Simulation summary

crystal, space group, case, theory, remark, result
W, Im-3m, "free-standing 1.28 nm diameter [110] nanowire, 36 atoms per repeat", r²SCAN, -, N_broken/N_bulk for bonds no longer than 3.3 Å in the ideal cut 22 %; fraction of undercoordinated atoms in the ideal bulk-cut structure 67 %
"Si–N bond scission in Si(NH2)3-NHBH2, a molecular model of SiBN, via acidic hydrolysis with H3O⁺ in water", -, "3 further explicit waters, etchant at 1 mol/L, associative path", PBE0-D3(BJ)/SMD//B3LYP-D4, this method missed its lab check, "Int3 adduct free energy vs. free reactants (25 °C) -102.5 kJ/mol; Gibbs energy of the fourth transition state relative to the separated reactants (Si-N breaks and 3 H transfers, 25 °C) 11.3 kJ/mol; ΔG(separated reactants → product complex) at 25 °C -122.8 kJ/mol"
w-AlN:In with In at 33.3% of cation sites, -, "(0001) film at +1% biaxial strain, one quasi-random Al32In16N48 cell, single domain", r²SCAN, not checked against measurements, "piezoelectric constant e33 1.43 C m⁻²; piezoelectric constant e31 -0.51 C m⁻²; piezoelectric constant e15 -0.31 C m⁻²; substrate-clamped piezoelectric coefficient (e31,f) -0.97 C m⁻²"
a shorted capacitor of wurtzite Al0.67Sc0.33N (0001) between Pt(111) electrodes, -, "8 cation planes thick, ordered alloy with zigzag chains of the rarer cation, fcc Pt strained to fit the film, abrupt single-domain model, with 1/3 N added for each outermost cation at its top interface, polarized away from the top interface, at the interface that the polarization points away from", r²SCAN+rVV10, not checked against measurements, areal density of N-N bonds 3.6 per nm²; shortest length of N-N bonds 1.36 Å; mean length of N-N bonds 1.36 Å
H-decorated (10-13)[1-210] symmetric tilt grain boundary in hcp Ru, -, "interstitial, 1.5 solute atoms per nm²", LAK + Landauer transport, the same calculation in r2SCAN missed its lab check on pure metals' clean boundaries; may not be converged, ΔγGB (specific resistance change from the clean GB) 0.004 fΩ m²; specific resistance (resistance × area) 0.323 fΩ m²; R̄ 36.4 %; Landauer conductance per unit cross-sectional area 1.127 ×10¹⁵ S/m²
SrNb4O6 (strontium niobium oxide), P4/mmm, r2SCAN structure, LAK, -, average Fermi velocity 4.97 ×10⁵ m/s
breaking of the Ge–Si bond in the SiGe model compound Ge(SiH3)(OH)2-SiH3 by the HO2⁻ ion (its O–O bond remaining unbroken) under aqueous conditions, -, "3 further explicit waters, etchant at 1 mol/L, associative path", LC-ωPBE-D3(BJ)/SMD//B3LYP-D4, "this method missed its lab check; no saddle was found, so a constrained structure stands in for it", "relative Gibbs energy of TS1 (Ge-O formation, 25 °C, separated reactants taken as zero) 27.4 kJ/mol"
"AlH3(NMe3) adsorbed on bare NiSi(010), in the setting Pnma, whose b is the shortest axis", -, "coverage 0.89 per nm², intact", r²SCAN+rVV10, "the thin slab distorts; the surface is metastable, as it has a lower form; at best metastable, as a reacted form is lower in r2SCAN+rVV10", deformation energy of the surface 0.49 eV; adsorbate contribution to the deformation energy 0.60 eV; interaction energy between the deformed adsorbate and the deformed surface -3.53 eV; Ec^nl contribution to E_ads -0.45 eV